Within PBEsol on HSE06 geometries, the Mn–H complex (Mn$_{\mathrm{Ga}}$–H$_{\mathrm{i}}$) in wurtzite GaN (P6$_3$mc) (charge 0, spin 5/2, about C3v symmetry, nucleus: Mn with 1 H at 1.90 Å and 4 N at 2.00 to 2.46 Å, part of the defect and with the most spin) (remark: not checked against measurements) is found to have a ⁵⁵Mn quadrupole coupling constant C$_Q$ of 117 MHz.

Within RPBE on rescaled r²SCAN geometries, one additional Cl atom incorporated in an amorphous Mo$_2$C matrix (mean over cells, most stable site half filled in equilibrium with ideal Cl2 gas) (remark: not checked against measurements; a site's energy may be too low, if the glass itself settled; a most stable site has a host atom moved to another place, and a lower one may have been missed; the glass itself settled at a site, which makes this unsure; a learned potential made the glass) is found to have a log10 gas pressure (bar, 25 °C) of 56.7, a log10 gas pressure (bar, 100 °C) of 47.2 and a log10 gas pressure (bar, 400 °C) of 30.4.

wurtzite AlN with Zn on 16.7% of the cation sites and Zr on 16.7% of the cation sites ((0001) film at -1% biaxial strain, one quasi-random Al32Zn8Zr8N48 cell, uniform polarization reversal through the layered hexagonal structure) was studied in r²SCAN+rVV10, where its mean anion displacement relative to the cations equals 1.191 Å and its Z* of an anion averaged over its travel equals -2.94 e.

Within HISS + one-dimensional multiphonon theory with HSE06 coupling, Mg incorporated on the Si sublattice in zinc-blende SiC (net spin 3 μB at charge +1 and 2 μB at charge 0) (remark: the carrier changes its orbital on the way; such values missed their lab check badly, and real capture can be far faster) is found to have a hole-capture cross section of the 0 charge state at 300 K, direct multiphonon process of 3.8e-15 cm².

scission of surface-bound RhCl(PF₃)₂ into surface-bound RhCl(PF₃) and PF₃ on Rh(111) predosed with H to 12.7 atoms/nm² (1.57 nm² cell) was studied in optB88-vdW//rev-vdW-DF2 (remark: the same calculation in rev-vdW-DF2 missed its lab check on clean surfaces' barriers; the barrier may be too high, as the path starts above the reactants' lowest state), where its transition-state energy relative to the adsorbed reactant equals 0.67 eV, its apparent activation energy relative to the gas-phase reactant equals -2.36 eV and its E$_{TS}$(covered) − E$_{TS}$(clean), both relative to the gas phase equals 0.90 eV.

A kink in a close-packed, triangular-microfaceted step of type B bounding the (111) terrace of Ni (Fm$\bar{3}$m) (unreconstructed, from the vicinal (13 15 7) surface with kinks 8.6 Å apart and terraces 7.1 Å wide, mean over the Ni atoms with 11 neighbours within 2.94 Å) was studied in DFT-PBEsol, where its outward displacement from the bulk position normal to the vicinal surface equals 0.04 Å, its mean signed deviation of bond lengths from their bulk values equals -0.2 %, its centre of the occupied d band (ε$_d$ − E$_F$) equals -2.03 eV and its atomic moment μ$_{at}$ equals 0.63 μ_B.

Within r²SCAN+rVV10, one Ag atom adsorbed on the Au(111) slab with an applied equibiaxial tensile strain of 3% is found to have a minimum adatom–Au distance in the ground-state adsorption geometry of 2.69 Å, a Δz from the clean surface's topmost atom, at the most stable binding site of 1.91 Å, a q$_{Bader}$ at the most stable adsorption site of 0.23 e, an absolute Hirshfeld spin moment of the adatom at its most stable site of 0.00 μ_B and a ΔE(hcp − fcc) of 0.039 eV.

Within PBEsol on HSE06 geometries, Be incorporated on the Hf sublattice in m-HfO$_2$ (charge -1, spin 1/2, about C1 symmetry, nucleus: Hf with 7 O at 2.03 to 2.20 Å, 2.19 Å from the atom with the most spin) (remark: this charge is never the stable one; the isotropic part lacks core polarization) is found to have a ¹⁷⁷Hf isotropic hyperfine parameter a$_{iso}$ of -17.5 MHz and a dipolar ¹⁷⁷Hf hyperfine coupling constant T (A∥ = a$_{iso}$ + 2T) of -0.63 MHz.